## CaGa2GeO6 (P21/c)
r2SCAN results
hole effective mass in the heaviest direction: 7.09 mₑ
vertical energy spacing from the valence band edge to the next band below: 0.21 eV
minimum CB to CB+1 separation ΔE_min around the CBM: 2.12 eV
minimum VB1–VB2 splitting over states near the VBM: 0.00 eV
abs(Ec↑ − Ec↓): 0.00 eV
abs(Ev↑ − Ev↓): 0.00 eV

## CaNi2Si (P63/mmc)
PBEsol results
300 K nanowire resistivity for a square cross section 8 nm on a side: 14.4 μΩ-cm

## RhMgSi (Pnma, #62), wavelength: 633, thickness: 10
PBEsol results
minimum ħω_p over polarizations: 3.56 eV
ωp,mid/ωp,max (principal values): 0.71
spectral reflectance at 633 nm: 57 %
plasmonic quality factor −ε1/ε2 at 633 nm: 0.30
lightness L*: 77
a*: 5

## AlZnIrLi (F4̄3m, #216)
PBE results
mass density: 8.78 g/cm3
energy above the convex hull of competing phases: 35 meV per atom
cohesive energy per atom: 3.91 eV atom⁻¹
DOS at EF: 0.33 per eV per atom

## K2Ta2WO9 (P3m1)
an optimally tuned hybrid with spin-orbit coupling results
theoretical bandgap energy: 3.6 eV

## Li₃AsSe₄ (I4̄2m, #121)
r2SCAN results
mass density: 3.58 g/cm3
energy above the convex hull of competing phases: 21 meV per atom
cohesive energy per atom: 3.05 eV atom⁻¹

## Na₃Lu₂P₃O₁₂ (C2/c, #15)
r2SCAN results
ΔEf: -2.9 eV atom⁻¹

## AlMg₄NaP₄ (P3̄m1, #164)
LAK results
net magnetic moment μ: 0.0 μB per atom

## anti-Ruddlesden-Popper Sr₄P₂O (I4/mmm, #139)
r2SCAN results
high-frequency relative permittivity: 6.33

## Zr₃KC₂O₂ (R3̄m, #166), wavelength: 633, thickness: 10
r2SCAN, for the best-conducting or the mean polarisation results
Epl of the lowest plasmon mode (best-conducting or average polarization): 1.38 eV
photon energy for an interband contribution of 1 to the imaginary permittivity (light polarized along the best-conducting direction or polarization-averaged): 1.44 eV

## LiSmSe2 (R-3m)
r2SCAN+rVV10 results
remark: 4f moments left out
net magnetic moment μ: 0.0 μB per atom

## TiZnLi₂O₄ (I4̄, #82), temperature: 300
Boltzmann equation in PET-MAD, on a structure that the potential relaxed and DFT didn't results
κC/(κP + κC) at 300 K (phonon BTE, ML potential): 1 %
proportion of heat-carrying phonon scattering due to 4-phonon interactions at 300 K (Peierls-Boltzmann equation, machine-learning force field): 6 %
Λ50 at 300 K (phonon BTE, MLIP): 43.9 nm